Computed values

Within GGA-PBEsol, the band of the antisymmetric deformation of CH3 bonded to N (mixed with the umbrella of CH3 bonded to N; 12 modes per cell) at the reacting site after the step Ge-H* + Hf(NMe2)4 → Ge-Hf(NMe2)3* + HNMe2 on Ge(111), with one H on each top Ge atom (1.2 nm² cell) (remark: the product may have lower forms) is found to have an intensity-weighted average harmonic wavenumber of 1412 1/cm.
One impact of a neutral 50 eV Ar atom on F/Si(100)-(2×1) (two F per dimer, one on each atom) (incidence 0° from the normal, target 0.1 Å from the centre of the widest open gap between the top atoms, straight path 1.89 Å from Si located 1.2 Å below the top and 0.15 Å from Si located 2.5 Å below the top, T$_{slab}$ = 0 K) was studied in r2SCAN molecular dynamics (remark: not checked against measurements; the slab is thin for this impact; one trajectory, not a mean), where its kinetic energy of the Si ejected from the back equals 23.63 eV and its exit angle of the Si ejected from the back (from the normal) equals 10 degrees.
Within rev-vdW-DF2, SiH$_{3}$N(CH$_{3}$)$_{2}$(ads) on (Ni,Si)-terminated NiSi(111) with N(CH$_{3}$)$_{2}$(ads) already present at 3.5 nm⁻² (simulation cell of 1.16 nm² in the surface plane) (remark: an adsorbed state may be short-lived) is found to have a longest intra-adsorbate C-N bond length of 1.46 Å, a length of the N–Si bond in the adsorbed state of 1.73 Å and a longest intra-adsorbate Si-H bond length of 1.50 Å.
Within rev-vdW-DF2 on r2SCAN+rVV10 geometries, isolated Nb atom on defective free-standing ML 1T-SnS$_{2}$ (one V_S, upper S sublayer) (remark: the same calculation in r2SCAN+rVV10 missed its lab check) is found to have an E$_{bind}$ at the most favourable binding site, free-atom reference, positive when bound of 8.80 eV and a ΔE at the most stable site, relative to an adatom on the defect-free sheet of -2.67 eV.
A Zn atom (bonded to 4 O; 3.19 Å from the defect) at an O vacancy holding one H (charge -1; as H on metal; the missing O was bonded to 2 In and 2 Zn; nearest metals Zn at 1.8 Å, In at 2.3 Å, In at 2.4 Å, Zn at 2.7 Å and Zn at 3.6 Å) in amorphous InZnO_x (In/Zn = 1/5) was studied in HSE06 on r2SCAN geometries (remark: such values missed their lab check; a learned potential made the glass; it may ionize in a larger cell; metals trap two of the electrons, and in HSE06 such forms are almost never as stable as charge +1), where its ⁶⁷Zn quadrupolar coupling constant C_Q equals -18.8 MHz.
Within r²SCAN, the (Cd$_{\mathrm{In}}$–N$_{\mathrm{P}}$) defect complex in zinc blende indium phosphide (No. 216) (charge -1, C3v symmetry, local vibrational mode: the 2nd highest of 2) is found to have a proportion of the vibrational mode's kinetic energy localised on the nitrogen of the defect of 0.89 and an angular deviation from ⟨111⟩ of the motion of the nitrogen atom in the defect of 0 degrees.
Within G0W0@ωB97X-D3(BJ)//ωB97X-D3(BJ), gaseous MgCl(NMe2) (name: chloro(dimethylamido)magnesium) is found to have an ionisation energy of occupied level 1, counted from the highest, degenerate levels grouped of 8.1 eV.
A recoiling As atom in AlAs (F-43m) (bonded to 4 Al, 144-atom cell at 0 K, kicked about 3° off [110], 33° from pointing at a bonded neighbour, on a line that passes 0.2 Å from the As atom 4.0 Å ahead, one trajectory after a recoil of 32.6 eV) was studied in r2SCAN molecular dynamics, where its ΔE$_{pot}$ at 59.97 fs (relative to the pristine crystal) equals 16.04 eV, its ΔE$_{pot}$ at 89.89 fs (relative to the pristine crystal) equals 20.68 eV, its ΔE$_{pot}$ at 134.5 fs (relative to the pristine crystal) equals 22.42 eV, its ΔE$_{pot}$ at 202.79 fs (relative to the pristine crystal) equals 23.57 eV, its ΔE$_{pot}$ at 302.63 fs (relative to the pristine crystal) equals 20.27 eV and its ΔE$_{pot}$ at 452.71 fs (relative to the pristine crystal) equals 19.86 eV.
Hg$_{\mathrm{Ge}}$ in tetragonal germanium dioxide (charge 0, spin 1, about D2h symmetry, nucleus: Ge with 6 O at 1.84 to 1.91 Å, 3.49 Å from the atom with the most spin, mean of 4 alike) was studied in DD-PBE0 on HSE06 geometries, where its e²qQ/h of ⁷³Ge equals 25.8 MHz and its Voronoi atomic spin population ρ equals 0.001 electrons.
Pb single atom on free-standing 1L 1T-PtSe$_{2}$ with one V_Pt (relaxed adsorption geometry, approach from above) was studied in r2SCAN+rVV10 (remark: this method missed its lab check; the atom pulls one of the sheet's from its place), where its Δz from the sheet mid-plane (positive upward) equals 3.12 Å.
a polar Pca2_1 ZrO$_{2}$(001) slab between two IrAl(110) electrodes held at the same potential (8 cation planes thick, CsCl-type IrAl strained to fit the film, abrupt single-domain model, polarization counted from cubic fluorite, polarized from bottom to top, with one O moved from the film's outermost layer into the electrode at the bottom interface, one per 80 Å², neutral cell, planes counted from the interface that the polarization points away from) was studied in r2SCAN+rVV10 (remark: not checked against measurements; an electrode reconstructed), where its cation–anion polar displacement along the film normal in cation plane 2 equals 0.30 Å, its cation–anion polar displacement along the film normal in cation plane 3 equals 0.32 Å, its cation–anion polar displacement along the film normal in cation plane 4 equals 0.32 Å, its cation–anion polar displacement along the film normal in cation plane 5 equals 0.32 Å, its cation–anion polar displacement along the film normal in cation plane 6 equals 0.33 Å and its cation–anion polar displacement along the film normal in cation plane 7 equals 0.34 Å.
Within HSE, a C vacancy near the interface of SiO2 on the polar faces of 4H-SiC (model 3) (0.7 Å into the 4H-SiC from interface 2, the C face, (000-1), of 4H-SiC against SiO2, at a site bonded to 4 Si, Fermi level at the VBM of 4H-SiC, against graphite) (remark: one site in one model; not checked against measurements) is found to have an E$_{form}$(q = +1) of 2.81 eV, an E$_{form}$(q = -1) of 7.40 eV and an E$_{form}$(q = -2) of 10.43 eV.
Within r2SCAN+rVV10, V_Se near the h-BN/1L-WSe$_{2}$ interface (1.6 Å from interface 1, on the WSe$_{2}$ monolayer side) (remark: one site in one model; includes a wider rearrangement of the stack; the same calculation in HSE06 missed its lab check) is found to have a (0/-1) charge transition level above the VBM of monolayer WSe$_{2}$ of 1.11 eV.
A Ga atom (bonded to 5 O at 1.88 to 2.14 Å) in amorphous In-Ga oxide (In:Ga = 1:5) (defect-free, quenched sample 8) was studied in r2SCAN with semicore states (remark: such values missed their lab check; a learned potential made the glass), where its ⁷¹Ga NMR quadrupolar coupling parameter C_Q equals -16.7 MHz.
single Cl atom on RuSi (CsCl type) (110) terminated by both Ru and Si, with 12.3 preadsorbed F per nm² (simulation cell of 0.97 nm² in the surface plane) was studied in rev-vdW-DF2 (remark: the surface itself rearranges; the layer rearranges into a lower form than its reference; the layer has a lower arrangement that the search missed; may include a further rebuilding of the surface), where its net Bader charge of the adsorbate equals -0.45 e, its work function shift upon adsorption equals -0.05 eV and its top harmonic vibrational frequency of the adsorbed species equals 245 1/cm.
Within r2SCAN on HSE06 geometries, Cr on Sn's site in rutile SnO2 (P42/mnm) (charge +2, spin 1, about C2v symmetry, nucleus: Sn with 6 O at 2.02 to 2.21 Å, 4.08 Å from the atom with the most spin, mean of 2 alike) is found to have a Voronoi atomic spin population ρ of -0.007 electrons.